Relaxed structures from a DFT study of perovskite BaSnO3; (110) film at 0% biaxial strain

They can include metastable forms, forms that only their symmetry keeps from distorting, and reference structures, such as a clean host or a free molecule. Many lattices were held, and may come from another functional. Learned potentials proposed many of the starting structures, and made any amorphous part.

A crystal, started in the perovskite structure (BaSnO3), relaxed in PBEsol while clamped as a (110) film:
{"group": "Cmmm", "cell": {"a": 5.829, "b": 5.83, "c": 4.122}, "sites": [["Ba", "2a", 0, 0, 0], ["O", "2b", 0, 0.5, 0], ["O", "4f", 0.25, 0.25, 0.5], ["Sn", "2c", 0, 0.5, 0.5]]}

A crystal, started in the perovskite structure (BaSnO3), relaxed in PBEsol while clamped as a (110) film:
{"group": "C2/m", "cell": {"a": 8.238, "b": 8.245, "c": 5.829, "beta": 134.95}, "sites": [["Ba", "4i", 0.2498, 0, 0.4998], ["O", "4g", 0, 0.2371, 0], ["O", "4h", 0, 0.2434, 0.5], ["O", "4i", 0.2307, 0.5, 0.9871], ["Sn", "4e", 0.25, 0.25, 0]]}

A crystal, started in the perovskite structure (BaSnO3), relaxed in LDA while clamped as a (110) film:
{"group": "C2/m", "cell": {"a": 8.165, "b": 8.17, "c": 5.777, "beta": 134.97}, "sites": [["Ba", "4i", 0.25, 0.5, 0.5], ["O", "4g", 0, 0.2395, 0], ["O", "4h", 0, 0.2527, 0.5], ["O", "4i", 0.2422, 0.5, 0.0054], ["Sn", "4e", 0.25, 0.25, 0]]}
